Simulation summary

Formula, Symmetry, Case, Functional, Density of states N(E) averaged over approximately E_F ± 0.2 eV [states/eV per atom]
intermetallic HfZrAg(110) surface, "P4/mmm, tetragonal", film thickness 9.0 Å, DFT-HSE06, 0.955